{"compound": "hcp La", "method": "r2SCAN", "remark": "without LO-TO splitting", "top zone-centre optical mode [1/cm]": 59}